Computed values

| compound | symmetry | system | method | result | experimental value |
|---|---|---|---|---|---|
| NaCoF₄ | P2₁/c, monoclinic | - | r²SCAN+U | theoretical density 3.66 g/cc; energy relative to competing phases -31 meV per atom | - |
| Mg2ZnP2 | P3m1 | - | HSE | computed smallest direct band-gap energy Eg,dir 2.24 eV | - |
| Cs₂BrCl | R-3m, rhombohedral | - | r²SCAN+rVV10 | volume per atom 44.2 Å^3/atom | - |
| 1:2 ordered perovskite barium magnesium niobate | - | - | r²SCAN | net magnetization 0.00 μ_B/atom | - |
| AgMn2Te4 | Fd-3m | - | r²SCAN | theoretical density 6.21 g/cc; energy relative to competing phases 2 meV per atom; cohesive energy 2.99 eV per atom; DOS at EF 0.43 per eV per atom | - |
| double perovskite LiLa₂TaO₆ | - | - | GGA-PBE | formation energy -3.12 eV per atom | - |
| BaThAt₆ | P1, triclinic | spin-unpolarized | r²SCAN | volume per atom 55.6 Å^3/atom | - |
| GdCo₂ | Fd-3m, cubic | - | r²SCAN | mean binding energy of hydrogen in the interstices 0.32 eV per atom; volumetric swelling on hydrogen uptake 25.6 %; number of H atoms inserted per formula unit 4; energy above competing phases after full H insertion 167 meV per atom; average binding energy Eb of the hydrogen filling the structure 0.32 eV | - |
| Sr2ScTaO6 | P21/c | - | GGA-PBE | formation energy -3.20 eV per atom | - |
| CrF₄ (chromium tetrafluoride) | I4₁md, tetragonal | - | r²SCAN | theoretical density 3.56 g/cc; energy relative to competing phases 11 meV per atom; cohesive energy 4.09 eV per atom | CrF4 (amorphous): density 2.89 g/cm³ |
| Y₂Co₇B₃ | P6/mmm, hexagonal | - | r²SCAN | theoretical density 7.48 g/cc; energy relative to competing phases 44 meV per atom; cohesive energy 5.30 eV per atom; DOS at EF 0.51 per eV per atom | - |
| ZrCo₂Ge₂ | I4/mmm, tetragonal | - | r²SCAN | theoretical density 8.19 g/cc; cohesive energy 4.99 eV per atom | - |